DFT results

DFT (PBEsol) predicts that LiRh (space group P-6m2) has a mean density of states in a window of roughly ±0.2 eV centred on EF of 0.853 states/eV per atom. DFT (PBE) predicts that SrNiOTe (space group Cmcm) (remark: doubtful: the average over energy may be far from the value at the Fermi level itself, and can even change the other way) has a mean density of states in a window of roughly ±0.2 eV centred on EF of 0.343 states/eV per atom. DFT (r2SCAN) gives IrO2 (space group P42/mnm, #136) a mean density of states in a window of roughly ±0.2 eV centred on EF of 0.491 states/eV per atom and an E − E(Pa-3) of -79.44 meV per atom. DFT (PBE) gives SnCuAg2 (space group P21/m, #11) (ε_[001] = +1%, uniaxial) a mean density of states in a window of roughly ±0.2 eV centred on EF of 0.248 states/eV per atom. DFT (PBE) predicts that CuMgP (space group P-62m, #189) has a mean density of states in a window of roughly ±0.2 eV centred on EF of 0.032 states/eV per atom, an arithmetic mean of the Voigt and Reuss shear moduli of 46.95 GPa, a modulus of elasticity (Hill average) of 120.8 GPa, a C11 of 170.8 GPa, a C12 of 60.76 GPa and a C13 of 51.49 GPa. DFT (r2SCAN) predicts that MnFePt3Ni3 (space group P4mm) has a mean density of states in a window of roughly ±0.2 eV centred on EF of 0.517 states/eV per atom, a spin polarization ratio near the Fermi energy of -33.89 % and a maximum local spin moment of 3.789 μ_B. DFT (PBEsol) gives ordered PtGe0.5Si0.5 (space group Pmn21, #31) (ε_[010] = +0.75%, uniaxial) a mean density of states in a window of roughly ±0.2 eV centred on EF of 0.232 states/eV per atom, an energy relative to the unstrained structure of 0.379 meV per atom and a stress along the uniaxial loading direction (positive for tension) of 0.939 GPa. DFT (PBE) predicts that LaTi2BiO6 (space group R32) has a mean density of states in a window of roughly ±0.2 eV centred on EF of 0.454 states/eV per atom. PW91 gives Al3Cu2Ru5 (space group P2/m, #10) (under 10 GPa pressure) a mean density of states in a window of roughly ±0.2 eV centred on EF of 1.029 states/eV per atom. DFT (PBEsol) predicts that TiRuS4 (space group Cmmm, #65) (under 2.5 GPa pressure) has a mean density of states in a window of roughly ±0.2 eV centred on EF of 0.605 states/eV per atom. DFT (LDA) gives ordered CrP0.5As0.5 (space group Pmn21, #31) (ε_[010] = +2%, uniaxial) a mean density of states in a window of roughly ±0.2 eV centred on EF of 0.963 states/eV per atom, a spin polarization ratio near the Fermi energy of 37.64 % and a maximum local spin moment of 1.000 μ_B. DFT (PBEsol) gives NbTi2N3 (space group Immm, #71) a mean density of states in a window of roughly ±0.2 eV centred on EF of 0.405 states/eV per atom.